[RPBE on rescaled rev-vdW-DF2 geometries] interstitial hydrogen just below the molybdenum (111) surface, most favorable subsurface site in the 2.15–4.3 Å depth range for the most weakly adsorbed atom at a coverage of 9.7 H atoms per nm² (5 per supercell), the rest left on the surface (remark: the same calculation in rev-vdW-DF2 missed its lab check on pure metals): energy relative to H on the surface = 0.92 eV
[r²SCAN+rVV10 on rescaled rev-vdW-DF2 geometries] H absorbed interstitially below the stepped Ru(10-15) surface, most favorable subsurface site in the 2.15–4.3 Å depth range for the most weakly adsorbed atom at a coverage of 9.9 H atoms per nm² (10 per supercell), the rest left on the surface (remark: the same calculation in rev-vdW-DF2 missed its lab check on pure metals): energy relative to H on the surface = 0.77 eV